Simulation summary

## sodium hexachlorotantalate in #132
DFT (r2SCAN) results
density: 3.26 g/cm³
cohesive energy: 3.78 eV/atom

## RuZn in #129
DFT (r2SCAN) results
density: 10.23 g/cm³
energy above competing phases: 44 meV/atom
cohesive energy: 3.96 eV/atom
states at Fermi level: 0.37 per eV per atom

## Ag2TaNbO6 in #4
DFT (r2SCAN) results
density: 7.98 g/cm³
energy above competing phases: 11 meV/atom
cohesive energy: 5.87 eV/atom

## half-Heusler ScNiBi in #216
r2SCAN+rVV10 results
density: 8.78 g/cm³
energy above competing phases: -143 meV/atom
cohesive energy: 4.60 eV/atom

## Li2Al7Si3As4 in #119
DFT (r2SCAN) results
density: 2.93 g/cm³
cohesive energy: 3.72 eV/atom
states at Fermi level: 0.151 per eV per atom

## monoclinic tungsten(IV) oxide in #14
r2SCAN+U results
density: 10.46 g/cm³
experimental value: density 10.8 g/cm³ (monoclinic, 298 K)

## Mn2GaAl in #139
DFT (r2SCAN) results
density: 6.13 g/cm³
energy above competing phases: -1 meV/atom
cohesive energy: 3.50 eV/atom
states at Fermi level: 0.34 per eV per atom

## Rb2TaO3(OH) in #8
DFT (r2SCAN) results
density: 5.78 g/cm³
energy above competing phases: 20 meV/atom
cohesive energy: 5.20 eV/atom

## Hf3Mo3BeAs2 in #189
DFT (r2SCAN) results
density: 11.13 g/cm³
energy above competing phases: 45 meV/atom
cohesive energy: 5.63 eV/atom
states at Fermi level: 0.94 per eV per atom

## CsLiMoSe4 in I-4
r2SCAN+rVV10 results
density: 4.30 g/cm³
cohesive energy: 3.66 eV/atom

## Ni4Ge3P9 in Cm, no spin
DFT (r2SCAN) results
density: 4.93 g/cm³
cohesive energy: 4.07 eV/atom
states at Fermi level: 0.284 per eV per atom

## MgCuGa2 in #63
DFT (r2SCAN) results
density: 5.93 g/cm³
energy above competing phases: -14 meV/atom
cohesive energy: 3.01 eV/atom
states at Fermi level: 0.19 per eV per atom

## LiTaB4 in #191
DFT (r2SCAN) results
density: 6.94 g/cm³
energy above competing phases: 25 meV/atom
cohesive energy: 6.25 eV/atom
states at Fermi level: 0.10 per eV per atom

## In2Po in #164
r2SCAN+rVV10 results
density: 7.66 g/cm³
energy above competing phases: 28 meV/atom
cohesive energy: 2.75 eV/atom
states at Fermi level: 0.31 per eV per atom

## YP2O6F in Imma
DFT (r2SCAN) results
density: 2.83 g/cm³
cohesive energy: 5.85 eV/atom

## Y6NiCu5Si6 in #189
DFT (PBEsol) results
density: 5.55 g/cm³
states at Fermi level: 0.23 per eV per atom

## Cs3H2(SH) in #25
r2SCAN+rVV10 results
density: 3.63 g/cm³
energy above competing phases: 80 meV/atom
cohesive energy: 2.33 eV/atom

## Ba2IrO4 in #139
DFT (r2SCAN) results
density: 8.19 g/cm³
energy above competing phases: 14 meV/atom
cohesive energy: 5.35 eV/atom
states at Fermi level: 0.38 per eV per atom

## ScTeCl in #12
r2SCAN+rVV10 results
density: 4.04 g/cm³
energy above competing phases: 54 meV/atom
cohesive energy: 4.54 eV/atom

## Ba2SrZr2O7 in #139
DFT (r2SCAN) results
density: 5.76 g/cm³
energy above competing phases: 42 meV/atom
cohesive energy: 6.55 eV/atom

## CsTlBi2S4 in #10
DFT (r2SCAN) results
density: 6.30 g/cm³
energy above competing phases: 12 meV/atom
cohesive energy: 3.08 eV/atom

## YZnSbTe in #160
r2SCAN+rVV10 results
density: 5.65 g/cm³
energy above competing phases: 66 meV/atom
cohesive energy: 3.75 eV/atom

## SrCuSn3 in #107
DFT (r2SCAN) results
density: 6.51 g/cm³
cohesive energy: 3.43 eV/atom
states at Fermi level: 0.259 per eV per atom

## hafnium tritelluride in #63
rev-vdW-DF2 results
density: 8.31 g/cm³
energy above competing phases: 195 meV/atom
states at Fermi level: 0.29 per eV per atom

## LiNbTeO6 in P3
vdW-DF-cx results
density: 4.82 g/cm³

## tetragonal lead(II) titanate in #99
DFT (r2SCAN) results
density: 7.60 g/cm³
energy above competing phases: -27 meV/atom
cohesive energy: 5.75 eV/atom
experimental value: density 7.9 g/cm³ (single crystal)

## CsPb2BiS4 in #166, non-spin-polarized
r2SCAN+rVV10 results
density: 6.43 g/cm³
cohesive energy: 3.52 eV/atom

## Li3GaAl2O6 in #33
DFT (r2SCAN) results
density: 3.24 g/cm³
energy above competing phases: 6 meV/atom
cohesive energy: 5.36 eV/atom

## Fe2CoGa in F-43m
DFT (r2SCAN) results
density: 8.49 g/cm³
energy above competing phases: 69 meV/atom
cohesive energy: 4.34 eV/atom
states at Fermi level: 0.69 per eV per atom

## CaMgIn6 in Fm-3m
DFT (PBEsol) results
density: 6.42 g/cm³
states at Fermi level: 0.44 per eV per atom

## Zn2VN3 in #36
r2SCAN+rVV10 results
density: 5.45 g/cm³
energy above competing phases: -113 meV/atom
cohesive energy: 4.42 eV/atom

## potassium tribromide in #58
r2SCAN+rVV10 results
density: 3.20 g/cm³
energy above competing phases: 35 meV/atom
cohesive energy: 2.34 eV/atom